DFT results

## InGaZnO4 in the amorphous phase, O atom (neighbours In at 2.04 Å (which has 4 O), In at 2.06 Å (5 O), In at 2.24 Å (6 O); 3.23 Å from the defect) at an O vacancy (charge +1; the missing O was bonded to 3 In and 1 Zn; nearest metals Zn at 1.8 Å, In at 2.0 Å, In at 2.3 Å, In at 2.5 Å and Ga at 3.6 Å)
DFT (r2SCAN) results
remark: not checked against measurements; a learned potential made the glass; this form is never the stable one in HSE06
isotropic component of the ¹⁷O hyperfine tensor: -36.8 MHz
oxygen-17 principal hyperfine parameter A of smallest magnitude: -25.1 MHz
oxygen-17 principal hyperfine parameter A of intermediate magnitude: -25.4 MHz
¹⁷O hyperfine tensor eigenvalue of greatest magnitude: -60.0 MHz